Relaxed structures from a DFT study of these cases:
- the etch step (*Ge)(*Si)(*SiF)GeF + H(g) → (*Ge)(*SiF)GeHF + *Si• (H• breaking the Ge-Si back bond, from the Ge side) on Si0.5Ge0.5(100)-(2×1), with one F on each dimer atom
- the etch step H(g) → H (on the site's neighbour Si), with the surface's Si-Si parted (the first reaction of H• near the Ge-Si back bond of (*Ge)(*Si)(*SiF)GeF) on Si0.5Ge0.5(100)-(2×1), with one F on each dimer atom

They can include metastable forms, forms that only their symmetry keeps from distorting, and reference structures, such as a clean host or a free molecule. Many lattices were held, and may come from another functional. Learned potentials proposed many of the starting structures, and made any amorphous part.

A slab (8 F, 28 Ge, 17 H and 28 Si atoms, net moment 1 μB), relaxed in r2SCAN+rVV10 with the first 32 atoms held:
81
Lattice="11.0667 0 0 0 11.0667 0 0 0 25" pbc="T T F"
H 3.598 0.842 6.015
H 9.121 0.841 6.005
H 4.704 1.916 6.021
H 10.257 1.954 6.036
H 0.807 3.582 6.037
H 6.372 3.599 6.016
H 1.93 4.685 6.029
H 7.483 4.721 6.046
H 9.133 6.326 6.044
H 3.584 6.371 6
H 4.724 7.489 6.036
H 10.237 7.505 6.044
H 0.831 9.102 6.049
H 6.342 9.119 6.042
H 1.928 10.234 6.016
H 7.467 10.225 6.018
Ge 2.767 0 6.959
Ge 8.3 0 6.959
Si 0 2.767 6.959
Ge 5.533 2.767 6.959
Ge 2.767 5.533 6.959
Si 8.3 5.533 6.959
Si 0 8.3 6.959
Si 5.533 8.3 6.959
Si 1.383 1.383 8.343
Ge 6.917 1.383 8.343
Si 4.15 4.15 8.343
Ge 9.683 4.15 8.343
Si 1.383 6.917 8.343
Si 6.917 6.917 8.343
Ge 4.15 9.683 8.343
Ge 9.683 9.683 8.343
Si 2.726 2.804 9.672
Si 0.055 5.515 9.7
Ge 5.534 5.54 9.738
Ge 2.753 8.279 9.745
Si 8.25 8.301 9.692
Si 5.547 11.049 9.721
Ge 0.006 0.042 9.771
Ge 8.329 2.74 9.784
Ge 4.124 1.383 11.015
Ge 9.664 6.896 10.989
Si 1.373 4.126 11.12
Si 6.937 4.156 11.072
Si 1.399 9.682 11.088
Si 9.718 1.402 11.223
Ge 4.156 6.936 11.237
Ge 6.899 9.674 11.176
Si 2.704 0.038 12.365
Ge 5.539 2.786 12.409
Si 8.309 5.509 12.365
Ge 11.04 8.31 12.4
Ge 8.342 0 12.625
Si 0.037 2.774 12.557
Ge 2.725 5.489 12.606
Si 5.548 8.308 12.658
Si 1.414 1.312 13.836
Si 6.991 6.819 13.791
Ge 9.676 4.219 13.873
Ge 1.302 6.958 13.945
Si 9.762 9.639 13.928
Ge 6.836 1.405 13.951
Ge 4.21 4.114 13.982
Si 4.513 9.349 14.552
Ge 3.267 2.158 15.107
Ge 7.768 3.332 15.123
Si 6.062 5.115 15.121
Ge 8.796 7.762 15.068
Ge 2.227 8.876 15.139
Si 0.489 10.618 15.082
Si 5.053 0.471 15.236
Si 10.546 6.034 15.162
H 5.177 8.567 15.655
F 5.722 5.583 16.607
F 0.129 11.029 16.58
F 2.767 2.54 16.739
F 10.881 5.616 16.661
F 8.237 8.186 16.671
F 5.469 0.387 16.778
F 8.232 2.958 16.766
F 2.33 8.431 16.835

A slab (8 F, 28 Ge, 17 H and 28 Si atoms, net moment 1 μB), relaxed in r2SCAN+rVV10 with the first 32 atoms held:
81
Lattice="11.0667 0 0 0 11.0667 0 0 0 25" pbc="T T F"
H 3.598 0.842 6.015
H 9.121 0.841 6.005
H 4.704 1.916 6.021
H 10.257 1.954 6.036
H 0.807 3.582 6.037
H 6.372 3.599 6.016
H 1.93 4.685 6.029
H 7.483 4.721 6.046
H 9.133 6.326 6.044
H 3.584 6.371 6
H 4.724 7.489 6.036
H 10.237 7.505 6.044
H 0.831 9.102 6.049
H 6.342 9.119 6.042
H 1.928 10.234 6.016
H 7.467 10.225 6.018
Ge 2.767 0 6.959
Ge 8.3 0 6.959
Si 0 2.767 6.959
Ge 5.533 2.767 6.959
Ge 2.767 5.533 6.959
Si 8.3 5.533 6.959
Si 0 8.3 6.959
Si 5.533 8.3 6.959
Si 1.383 1.383 8.343
Ge 6.917 1.383 8.343
Si 4.15 4.15 8.343
Ge 9.683 4.15 8.343
Si 1.383 6.917 8.343
Si 6.917 6.917 8.343
Ge 4.15 9.683 8.343
Ge 9.683 9.683 8.343
Si 2.725 2.811 9.687
Si 0.051 5.522 9.711
Ge 5.529 5.529 9.729
Ge 2.747 8.28 9.747
Si 8.279 8.291 9.674
Si 5.536 11.058 9.715
Ge 0.005 0.035 9.77
Ge 8.33 2.741 9.79
Ge 4.096 1.371 11.028
Ge 9.675 6.906 11.018
Si 1.375 4.153 11.142
Si 6.925 4.154 11.073
Si 1.385 9.681 11.09
Ge 6.93 9.673 11.106
Si 9.722 1.399 11.221
Ge 4.156 6.925 11.221
Ge 5.517 2.783 12.41
Si 8.28 5.525 12.369
Si 2.747 11.013 12.416
Ge 11.052 8.331 12.453
Si 0.049 2.765 12.552
Si 5.598 8.31 12.56
Ge 8.323 11.06 12.6
Ge 2.716 5.538 12.66
Si 1.429 1.294 13.83
Ge 9.663 4.21 13.842
Si 6.969 6.848 13.817
Si 4.232 9.781 13.782
Ge 6.854 1.421 13.948
Si 9.708 9.643 13.941
Ge 4.201 4.123 13.991
Ge 1.271 6.981 14.056
H 3.47 8.897 14.722
Si 5.045 0.448 15.128
Ge 3.273 2.163 15.116
Ge 7.776 3.342 15.112
Si 6.059 5.114 15.12
Ge 8.78 7.75 15.113
Si 0.303 10.777 15.143
Si 10.494 5.985 15.186
Ge 1.563 8.75 15.832
F 10.81 0.383 16.48
F 10.808 5.428 16.644
F 5.722 5.561 16.616
F 5.373 11.049 16.619
F 8.155 8.187 16.684
F 2.776 2.508 16.758
F 8.213 2.965 16.761
F 0.142 8.183 16.787

A slab (8 F, 28 Ge, 17 H and 28 Si atoms, net moment 1 μB), relaxed in r2SCAN+rVV10 with the first 32 atoms held:
81
Lattice="11.0667 0 0 0 11.0667 0 0 0 25" pbc="T T F"
H 3.598 0.842 6.015
H 9.121 0.841 6.005
H 4.704 1.916 6.021
H 10.257 1.954 6.036
H 0.807 3.582 6.037
H 6.372 3.599 6.016
H 1.93 4.685 6.029
H 7.483 4.721 6.046
H 9.133 6.326 6.044
H 3.584 6.371 6
H 4.724 7.489 6.036
H 10.237 7.505 6.044
H 0.831 9.102 6.049
H 6.342 9.119 6.042
H 1.928 10.234 6.016
H 7.467 10.225 6.018
Ge 2.767 0 6.959
Ge 8.3 0 6.959
Si 0 2.767 6.959
Ge 5.533 2.767 6.959
Ge 2.767 5.533 6.959
Si 8.3 5.533 6.959
Si 0 8.3 6.959
Si 5.533 8.3 6.959
Si 1.383 1.383 8.343
Ge 6.917 1.383 8.343
Si 4.15 4.15 8.343
Ge 9.683 4.15 8.343
Si 1.383 6.917 8.343
Si 6.917 6.917 8.343
Ge 4.15 9.683 8.343
Ge 9.683 9.683 8.343
Si 2.721 2.815 9.678
Si 0.049 5.522 9.708
Ge 5.542 5.521 9.726
Ge 2.752 8.278 9.744
Si 8.268 8.292 9.686
Si 5.541 11.053 9.72
Ge -0.001 0.041 9.766
Ge 8.327 2.742 9.792
Ge 4.107 1.388 11.006
Ge 9.669 6.903 11.018
Si 1.369 4.147 11.134
Si 6.933 4.154 11.088
Si 1.387 9.689 11.072
Ge 6.914 9.669 11.144
Si 9.713 1.399 11.224
Ge 4.17 6.917 11.208
Ge 5.528 2.768 12.417
Si 8.28 5.533 12.39
Ge 11.06 8.325 12.426
Si 2.752 11.032 12.386
Si 0.035 2.773 12.552
Ge 2.74 5.513 12.627
Si 5.553 8.297 12.613
Ge 8.33 11.055 12.622
Si 1.432 1.308 13.804
Si 4.132 9.763 13.785
Ge 9.676 4.23 13.866
Si 6.974 6.854 13.852
Si 9.748 9.642 13.938
Ge 6.829 1.385 13.97
Ge 4.211 4.112 13.991
Ge 1.336 7.001 13.991
Si 4.978 0.4 15.144
Ge 3.259 2.162 15.113
Ge 7.773 3.332 15.13
Si 6.058 5.108 15.136
Ge 8.816 7.763 15.118
Si 0.393 10.737 15.116
Si 10.56 6.029 15.191
Ge 1.759 8.791 15.639
F 10.952 0.285 16.5
F 5.704 5.548 16.63
F 10.877 5.464 16.643
H 2.936 8.782 16.618
F 5.331 11.027 16.637
F 2.742 2.509 16.749
F 0.41 8.166 16.674
F 8.235 8.202 16.706
F 8.219 2.964 16.779
